First-principles data

We ran DFT-HSE06 on Ni2MnO4 (Cmmm) and found that its max. atomic moment is 2.64 μB, its μ_0M_s is 0.49 T and its energy of the lowest non-ferromagnetic order relative to the ferromagnetic state is -67 meV per magnetic atom. We ran r²SCAN+rVV10 on Ba2RhPdI (P-6m2) and found that its formation energy is -0.94 eV/atom. When Ag1 Nd3 Se7 Si1 (P6_3) is calculated with r²SCAN+rVV10, the highest piezoelectric coupling k² for thickness-longitudinal vibration is 2.4 %, the largest d33 over all crystal orientations is 10.4 pC/N, the piezoelectric coefficient e33 along the direction of its maximum is 0.61 C/m², the highest e31,f of a substrate-clamped film is 0.61 C/m², the highest longitudinal piezoelectric g constant is 70.3 mV m/N and the highest thin-film figure of merit for energy harvesting (e31,f²/ε) is 2.7 GPa. We ran DFT-r2SCAN on Li1 Ni3 Sn2 (P6/mmm) and found that its formation energy is -0.15 eV/atom. We ran DFT-r2SCAN on Ge1 Mo1 Ru1 (Pnma) and found that its max. atomic moment is 0.86 μB, its μ_0M_s is 0.00 T, its Fermi-level spin polarization magnitude is 0.0 % and its energy of the lowest non-ferromagnetic order relative to the ferromagnetic state is -25 meV per magnetic atom. When Al2 Pa1 Zn2 (I4/mmm) is calculated with DFT-r2SCAN, the formation energy is -0.24 eV/atom. When Os1 P1 Sb1 (P2_1/c) is calculated with DFT-r2SCAN, the volume is 18.0 Å^3/atom. We ran DFT-r2SCAN on C1 Cr3 Ge1 (Cmcm) and found that its B0 is 139 GPa. When Ge2 Li3 Mg1 Pd2 (R-3m) is calculated with DFT-r2SCAN, the total magnetic moment per atom is 0.00 μB per atom. When Cs3 Ga2 In1 S6 (C2/c) (window: 120 400) is calculated with r²SCAN+rVV10, the position of the strongest Raman peak between 120 and 400 cm⁻¹ is 340 cm-1, the scattering efficiency S of the strongest band at Raman shifts from 120 to 400 cm⁻¹ is 465.2 10⁻⁹ per cm and steradian, the combined scattering efficiency of all Raman peaks from 120 to 400 cm⁻¹ (longitudinal optical phonons omitted) is 837.4 10⁻⁹ per cm and steradian, the integrated intensity of the strongest Raman peak between 120 and 400 cm⁻¹ relative to the whole spectrum is 46 % and the highest zone-centre vibrational wavenumber excluding the longitudinal-optical (LO) shift is 379 cm-1. We ran the study of doping limits (r²SCAN, against HSE06's band edges) on Hf1 O3 Pb1 (Ima2) and found that its p-type doping limit above the VBM is 0.51 eV and its n-type pinning energy below the CBM is 1.21 eV. We ran r²SCAN+D4 on W2Se3S (P-6m2) and found that its smallest separation ΔE_min to the next band for near-edge hole states is 0.64 eV, its minimum eigenvalue of the hole effective-mass tensor is 0.49 m_e, its energy separation between the highest and second-highest valence bands at the VBM k-point is 0.64 eV and its average in-plane hole effective mass is 0.49 m_e. We ran DFT-r2SCAN on Ga3 In1 Zn1 (I4mm) and found that its volume is 19.4 Å^3/atom. When B4 Nb1 W1 (P6/mmm) is calculated with DFT-r2SCAN, the ρ is 9.88 g/cc, the atomisation energy per atom is 6.93 eV/atom and the total density of states (TDOS) at EF is 0.389 per eV per atom. We ran DFT-r2SCAN on As2 Cd4 Cs1 I3 (P-4m2) and found that its ρ is 5.06 g/cc, its formation energy ΔEcp relative to the most competing phases is 22 meV per atom and its atomisation energy per atom is 2.11 eV/atom. We ran PBEsol, at 300 K with vibrations on La3 Lu1 (Pm-3m) and found that its finite-temperature volume V at 300 K (DFT-PBEsol, vibrations included) is 32.75 Å^3/atom. When double perovskite Ba2ScTaO6 (Fm-3m) (temperature: 300, carriers: electrons, doping: 19) is calculated with DFT-r2SCAN, the AMSET electron mobility along the second-best axis at 300 K is 54 cm²/(V s), the relative contribution of polar optical phonons to electron scattering in the pure crystal at 300 K is 95 %, the electron POP scattering rate at 300 K (undoped crystal) is 43.2 per ps, the μn from AMSET at 300 K and 10¹⁹ electrons/cm³ is 75 cm²/(V s), the electrical conductivity at an electron concentration of 10¹⁹ cm⁻³ and 300 K (AMSET) is 120 S/cm and the electron DP constant is 1.0 eV. We ran DFT-r2SCAN on F1 H1 Li4 Pd2 (P-6m2) and found that its total magnetic moment per atom is 0.00 μB per atom. We ran DFT-HSE06 on Ba2 Si1 (Pnma) and found that its computed minimum vertical gap between the valence and conduction bands is 0.28 eV. We ran r²SCAN with independent particles and vdW-DF-cx's gap, where absorption reaches 1 per μm on Ga3 In1 S1 Se3 (P3m1) and found that its absorption onset (α = 1 μm⁻¹) is 1.34 eV. When Br2 Cs1 Li1 (P4/nmm) is calculated with DFT-r2SCAN, the ρ is 3.72 g/cc and the atomisation energy per atom is 3.12 eV/atom. We ran the Bethe-Salpeter equation (on r²SCAN's bands) on Al4 Mg1 O7 (R-3) (gap: G0W0) and found that its Eb^BSE (lowest singlet exciton) is 1.140 eV, its splitting between the lowest singlet and the lowest bright exciton is 384 meV, its E(first non-dark singlet) − E(S1) is 0.000 meV, its total oscillator strength per unit volume of the lowest-energy bright exciton is 2.48 per nm³, its lowest bright exciton oscillator strength for optimally polarised light is 3.7 per nm³ and its singlet–triplet exchange splitting of the lowest exciton is 335.6 meV. When Ge1 Pt1 Te1 (P2_13) is calculated with DFT-HSE06, the computed minimum vertical gap between the valence and conduction bands is 0.89 eV. We ran r²SCAN+rVV10 on Ca2 Pd1 (I4/mmm) and found that its ρ is 3.70 g/cc, its formation energy ΔEcp relative to the most competing phases is 60 meV per atom, its atomisation energy per atom is 3.41 eV/atom and its total density of states (TDOS) at EF is 0.51 per eV per atom.